{"compound": "P_Mo in a-Mo2C", "system": "averaged over sites", "method": "r2SCAN", "remark": "not checked against measurements; a learned potential made the glass", "substitutional defect formation energy (bulk P and bulk Mo reservoirs) [eV]": -0.39}
{"compound": "SrTiO3 in the cubic Pm-3m structure with 6.25% of the Ti atoms replaced by Mo (1.0×10²¹ cm⁻³)", "system": "periodic array of neutral dopants, at the undoped r2SCAN lattice, site symmetry m-3m, no spin-orbit coupling", "method": "LAK on r²SCAN geometries", "remark": "not checked against measurements; another form is close in energy, and other methods may prefer it; its carriers are neither clearly free nor bound", "calculated center of gravity of the majority-spin in-gap impurity band relative to the valence-band maximum [eV]": 2.19, "calculated low-energy edge of the spin-majority impurity band (IB) in the forbidden gap, measured from the VB top [eV]": 1.96, "calculated majority-spin in-gap impurity band maximum above the valence band edge [eV]": 2.38, "electron occupancy of the in-gap impurity band in the majority-spin channel [%]": 67, "degree of localisation on Mo of the majority-spin impurity band in the gap [%]": 56, "projection of the spin-up (majority) in-gap impurity band onto the atoms adjacent to Mo [%]": 14}
{"compound": "Ti", "space_group": "P63/mmc", "system": "Os replacing Ti at the I2 fault, (0001) plane,", "method": "PBEsol on r²SCAN geometries", "remark": "not checked against measurements; a lower structure may be missing", "E_seg at the site nearest the fault plane, negative for binding [eV]": -0.048, "segregation energy at the lowest-energy site near the fault (negative = bound) [eV]": -0.203}
{"compound": "amorphous In-Zn oxide (In:Zn = 5:1)", "system": "In atom (bonded to 4 O; to 5 O without the defect; 3.26 Å from the defect) at interstitial H (charge -1; as a hydroxyl; nearest metals In at 2.7 Å, In at 2.7 Å, In at 2.9 Å, In at 3.3 Å and In at 3.3 Å)", "method": "r2SCAN", "remark": "not checked against measurements; a learned potential made the glass; metals trap two of the electrons, and in HSE06 such forms are almost never as stable as charge +1; includes a lasting rearrangement of the glass; without the cell's charged background, about 0.2 eV higher per unit of positive charge; with the core hole its sign may differ", "In 1s BE shift (initial state only) vs. mean In BE of the defect-free film [eV]": 0.31, "In 1s binding energy shift without final-state effects, relative to the same atom in the absence of the defect [eV]": 0.66}
{"compound": "α-SnO", "space_group": "P4/nmm", "system": "vacancy of O, net spin 1 μB at charge +1 and 0 μB at charge 0", "method": "DD-r²SCAN + one-dimensional multiphonon theory with HSE06 coupling", "remark": "one charge is never the lowest (negative U); such values missed their lab check badly, and real capture can be far faster", "σp (direct multiphonon, 300 K, q = 0) [cm²]": 5.9e-16}
{"compound": "gas-phase protolysis Pt(CH3)3Cp + N2H4 → Pt(NH2NH)(CH3)3 + CpH", "method": "transition-state theory with Eckart tunneling on PW6B95-D3(BJ)//ωB97X-D3(BJ)", "remark": "the same calculation in ωB97M-V missed its lab check on rates", "log₁₀ of the second-order rate constant (cm³ molecule⁻¹ s⁻¹) in the infinite-pressure limit at 100 °C": -30.0, "log₁₀ of the second-order rate constant (cm³ molecule⁻¹ s⁻¹) in the infinite-pressure limit at 200 °C": -27.0, "log₁₀ of the second-order rate constant (cm³ molecule⁻¹ s⁻¹) in the infinite-pressure limit at 300 °C": -24.9, "log₁₀ of the second-order rate constant (cm³ molecule⁻¹ s⁻¹) in the infinite-pressure limit at 400 °C": -23.5}
{"compound": "Ba/Nb co-substituted Pca2₁ ZrO2 (Ba on 6.25% of cation sites, Nb on 12.5% of cation sites)", "system": "σ = 0, Zr26Nb4Ba2O64 SQS (one configuration), homogeneous P reversal through P4_2/nmc", "method": "r²SCAN+rVV10", "remark": "not checked against measurements", "energy barrier for polarization reversal [meV per formula unit]": 30.0, "energy offset of the reversed-polarization state from the starting state, without dopant migration [meV per formula unit]": -19.7, "Ps along c (ΔP/2) [μC/cm2]": 53.3}
{"compound": "otherwise H-covered Si(001)-2×1", "system": "band of the symmetric Ge-H stretch of GeH3 bonded to Ge (one mode per cell) at the reacting site after the step Ge2H6(g) → Ge2H5* + H* (at the two atoms of one dimer (bare Ge and bare Ge)), 2.4 nm² cell", "method": "rev-vdW-DF2", "remark": "the product may have lower forms", "harmonic vibrational wavenumber ν̃ [cm⁻¹]": 2040}
{"compound": "gaseous GeMe3(dmae)", "system": "name: (2-dimethylaminoethoxy)trimethylgermane", "method": "binary-encounter-Bethe (BEB) theory on Hartree-Fock orbitals with an ωB97M-V threshold", "remark": "this method missed its lab check", "maximum total ionisation cross section by electron impact [Å²]": 26.0}
{"compound": "rhombohedral Bi2Se3", "system": "substitutional vanadium impurity at the Bi site", "method": "HSE06", "remark": "spin-orbit coupling matters here, and is left out; less sure for a partly filled d or f shell; this method missed its lab check", "charge-state transition level (0/-) referenced to the VBM [eV]": 0.55, "charge-state transition level (0/-) under the CBM [eV]": 0.29}
{"compound": "reaction Co(iPr-amd)2* → Co(iPr-amd)* + iPr-amd* on Si-terminated CoSi2(111) precovered with 5.4 Cl per nm²", "system": "1.49 nm² cell, iPr-amd: N,N'-diisopropylacetamidinate", "method": "harmonic transition-state theory on RPBE//rev-vdW-DF2", "remark": "a lower path may have been missed; may be too fast, as any rise to the separated fragments isn't counted; may be bound too weakly, as this method favours another spin", "log10 of the reactive uptake coefficient at 300 °C, excluding site blocking by the layer": -35.4}
{"compound": "C dangling bond (backed by three Si, a C adatom over a second-layer C) with added SH near the interface of SiO2 on the polar faces of 4H-SiC", "system": "a-SiO2, 0.4 Å from interface 1 with the Si-terminated (0001) face of 4H-SiC", "method": "HSE06", "remark": "one site in one model; the site was built around H, so may be tight; a lower structure may be missing; a nearby site is lower; a lower state of another sort isn't counted; its depth differs with its charge; not checked against measurements", "Eb (positive if bound) relative to an isolated SH radical at fixed charge 0 [eV]": 2.32, "binding energy (positive if bound) relative to a free SH radical (Fermi level at the CBM of 4H-SiC) [eV]": 2.32}
{"compound": "β-Si3N4", "space_group": "P63/m", "system": "O_N-v_N associate, on N bonded to 3 Si at 1.73 Å on average and N bonded to 3 Si at 1.74 Å on average, magnetization 1 μB per cell at charge +1 and 0 μB per cell at charge 0", "method": "r2SCAN", "remark": "one charge is never the lowest (negative U); this method missed its lab check", "charge-state transition level (+/0) referenced to the VBM [eV]": 1.18, "charge-state transition level (+/0) under the CBM [eV]": 3.81}
{"compound": "TaBr5 on the CH3-modified TaSi2(10-12) slab (silicon termination, initial CH3 surface density 6.5 per nm²)", "system": "cell cross-section 1.53 nm^2", "method": "RPBE//rev-vdW-DF2", "remark": "the same calculation in rev-vdW-DF2 missed its lab check on clean surfaces; the surface itself rearranges", "ΔE_ads (negative for stable adsorption) [eV]": 0.33}
{"compound": "CH3CH2O on the Rh(111) surface at a hexafluoroacetylacetonate precoverage of 1.3 nm⁻²", "system": "1.57 nm² cell, hfac: hexafluoroacetylacetonate", "method": "r²SCAN+rVV10//rev-vdW-DF2", "remark": "the same calculation in rev-vdW-DF2 missed its lab check on clean surfaces; the slab's lower magnetic state isn't used", "ΔEf (vs. CH4(g), H2O(g), H2(g)) [eV]": 0.98}
{"compound": "rhombohedral perovskite AlLaO3", "system": "point defect Ca_La, lowest-energy configuration for each charge state", "method": "HSE06", "remark": "rough, as the host's stress is far from linear; the supercell may bias an open shell's anisotropy; not checked against measurements", "ε(0/-1) − E_VBM at ΔV/V = -1.5% (hydrostatic) [eV]": 0.268, "ε(0/-1) − E_VBM at ΔV/V = +1.5% (hydrostatic) [eV]": 0.275, "CTL (0/-1) referenced to the valence band edge, +2% in-plane biaxial strain on (001) [eV]": 0.268, "(0/-1) charge transition level above the VBM at -1% strain under uniaxial stress along [100], most favorable defect orientation [eV]": 0.194, "(0/-1) charge transition level above the VBM at +1% strain under uniaxial stress along [100], most favorable defect orientation [eV]": 0.261}
{"compound": "wurtzite GaN", "system": "Cd_Ga-Li_i associate, q = +1, S = 1/2, approximate Cs symmetry", "method": "HSE06", "spin population summed over all Cd atoms [electrons]": 0.04, "spin population summed over all Ga atoms [electrons]": -0.04, "spin population summed over all Li atoms [electrons]": 0.00, "spin population summed over all N atoms [electrons]": 1.00}
{"compound": "diffusion of the interstitial O along the coincidence interface of RuAl(110) with Ta-terminated WC-type TaN(0001)", "system": "6:10 coincidence cell, rotation angle 24.7°, TaN strained by 1.6% and -0.5%", "method": "RPBE", "remark": "the same calculation in r2SCAN missed its lab check; an idealized interface", "energy change on moving the defect from bulk RuAl to the boundary (negative if energetically favourable) [eV]": -1.73}
{"compound": "interstitial Rh in amorphous Zr2Al2O7", "system": "total cell charge 0, mean over cells of the lowest-energy site", "method": "r2SCAN", "remark": "not checked against measurements; a learned potential made the glass", "solution energy with bulk rhodium as the reference state [eV]": 2.97, "solution energy with a gas-phase Rh atom as reference [eV]": -2.44}
{"compound": "amorphous In-Ga-Zn oxide (In:Ga:Zn = 5:1:6)", "system": "In atom (with a share of the trapped electrons; neighbours O at 2.12, 2.15, 2.16, 2.22 and 2.52 Å; nearest metal Zn at 2.94 Å; 4.73 Å from the defect) at interstitial H (charge -1; as a hydroxyl; nearest metals In at 2.6 Å, In at 2.6 Å, In at 2.6 Å, Ga at 2.7 Å and Zn at 2.9 Å)", "method": "r2SCAN", "remark": "such values missed their lab check, which had only other elements; a learned potential made the glass; it may ionize in a larger cell; metals trap two of the electrons, and in HSE06 such forms are almost never as stable as charge +1; includes a lasting rearrangement of the glass", "¹¹⁵In NMR quadrupolar coupling parameter C_Q [MHz]": 227, "quadrupole asymmetry parameter η": 0.80}
{"compound": "bixbyite In2O3", "system": "point defect N_i, charge +2, spin 1/2, about C1 symmetry, nucleus: In with 5 O at 2.09 to 2.23 Å and 1 N at 2.29 Å, 2.29 Å from the atom with the most spin", "method": "PBEsol on HSE06 geometries", "indium-115 quadrupole coupling constant eQV_zz/h [MHz]": 121, "∫(ρ↑ − ρ↓) dV over the atom's Voronoi cell [electrons]": 0.007}
{"compound": "a-InGaZnO (In:Ga:Zn = 2:1:3)", "system": "O atom (bonded to 1 In, 1 Ga and 1 Zn; 2.68 Å from the defect) at interstitial H (charge +1; as a hydroxyl; nearest metals Zn at 2.3 Å, Ga at 2.5 Å, Ga at 2.6 Å, In at 2.6 Å and In at 2.9 Å)", "method": "HSE06 on r²SCAN geometries", "remark": "such values missed their lab check; a learned potential made the glass", "¹⁷O quadrupole coupling constant (C_Q) [MHz]": 4.22}
{"compound": "parallel bilayer of GaSe-type AlS on PtS2 in AbC CaaC stacking", "system": "site letters run upward, cations lowercase and anions uppercase, layers constrained to equal in-plane lattice constants", "method": "optB86b-vdW", "remark": "not checked against measurements", "energy relative to AbC AbbA stacking [meV per unit cell]": 73.90, "interlayer distance between facing atomic planes [Å]": 3.668, "electrostatic potential offset between vacuum plateaus (top minus bottom) [mV]": 82.2}
{"compound": "V_O–2F complex near the a-SiO2/monolayer MoS2 interface", "system": "distance from interface 1 into the amorphous SiO2: 1.8 Å", "method": "HISS", "remark": "one site in one model; not checked against measurements", "E_bind(2 F) referenced to free atoms, positive for binding, q = 0 for both initial and final states [eV]": 11.86, "binding energy (positive if bound) relative to 2 free F atoms (Fermi level at mid-gap of monolayer MoS2) [eV]": 11.86, "binding energy (positive if bound) relative to 2 free F atoms (Fermi level at the CBM of monolayer MoS2) [eV]": 11.86}